Computed values

tetragonal Mn4AuAl5 (space group P4/mmm, #123) by PET-OMat-S (machine-learned potential) => average volume per atom 13.9 Å³ per atom
tetragonal Ni5In2Bi (space group I4/mmm, #139) by PBEsol => c33 172.2 GPa, c44 73.40 GPa, VRH Poisson's ratio 0.373